DFT results

| Compound | System | Functional | Remark | Result |
|---|---|---|---|---|
| SiH3SiHSiH3* on Si-terminated Mo3Si(110) precovered by PF3* at 3.7 nm⁻² | lateral cell area: 1.35 nm² | optB88-vdW//rev-vdW-DF2 | the same calculation in rev-vdW-DF2 missed its lab check on clean surfaces; the layer rearranges into a higher form than its reference, and a lower one may exist | formation energy relative to SiH4(g) and H2(g) -1.14 eV |
| antipolar orthorhombic (Pbca) Hf0.5Zr0.5O2 with Zn on 3.12% of the cation sites and compensating vacancies on 1.56% of the O sites | clamped to the polar phase's (111) plane at -2% biaxial strain, in its own lowest orientation, one quasi-random Zr16Hf15ZnO63 cell | r2SCAN+rVV10 | - | ECN(O) 3.4; mean bond length around O 2.124 angstrom |
| In-site-doped InN (P63mc, [Si]/([Si]+[In]) = 6.25%, N_Si = 2.0×10²¹ cm⁻³) | periodic neutral impurities, r2SCAN lattice of the undoped host, spin-orbit coupling neglected | r²SCAN | the same calculation in HSE06 missed its lab check | optical effective mass for E ∥ c (pure host, rigid bands, equal electron count) 0.549 m_e; optical effective mass perpendicular to the c axis (undoped host, rigid bands, same electron concentration) 0.590 m_e |
| the aqueous cleavage of the Al-O bond of AlCl2(H2O)-OAl(OH)2(H2O) (a cluster model of Al2O3) by HF with H3O⁺ | 3 further explicit waters, etchant at 1 mol/L, its parts already together, a path on which the metal first binds the new group | PBE0-D3(BJ)/SMD//B3LYP-D4 | this method missed its lab check; the change with temperature is unreliable; the metal has fewer neighbors than in many solids, so may react far more easily than its film; the metal may hold too few waters; ωB97M-V's barriers on metals are below measured ones; forms with a further bridge, which can be much lower, were left out | log10 k (Eyring, per bond, k in s⁻¹, 80 °C, 1 M preassociated etchant) 7.2 |